We ran MS0 on a two-dimensional (2D) nanosheet of CdI2-type VBr2 [P-3m1] (N = 2 layers) (remark: not the ground state) and found that its net moment is 1.00 μB per atom. When neutral S_i in Cd1 S2 Zn1 [F-43m] (32 atoms per supercell, pure elements as reference) is calculated with HSE06, the defect formation energy is 1.84 eV. We ran optB88-vdW on neutral Pt_Ni (next to 4 Co, 4 Ni and 4 Pt) in Co3 Ni3 Pt2 [P-4m2] (32 atoms per supercell, pure elements as reference) (remark: doubtful: it includes the strain energy of another functional's geometry) and found that its defect formation energy is 0.11 eV. When Al4 As1 P1 Sb2 [Pmm2] is calculated with DD-RSH-CAM, the computed widest gap near the Fermi level is 1.210 eV and the computed gap between filled and empty levels is 1.210 eV. We ran HSE06 on Ga1 Hf1 Ni2 Sb1 Zr1 [Fdd2] and found that its volume is 17.7 Å³ per atom. We ran HSE06 on Al2 Ca1 Po4 [I422] and found that its volume is 34.2 Å³ per atom. When Co2 La4 Sn5 [C2/m] is calculated with SCAN+rVV10, the density of states within about 0.4 eV of the Fermi level is 0.701 states/eV per atom. We ran OFR2 on Sb_Ge (next to 2 C and 2 Ge) in C1 Ge4 Si1 [I-4m2] (1 in every 20 substituted) (remark: doubtful: it includes the strain energy of another functional's geometry) and found that its substitution energy is 0.72 eV.